DFT results

- substitutional Al on Ni sites at the Σ3 (111)[1-10] STGB in CsCl-structured NiAl, segregant areal density 1.76 nm^-2: DFT (r2SCAN) (remark: not checked against measurements) ΔE_seg, most stable site, referenced to the like site in bulk NiAl (negative for binding) -0.70 eV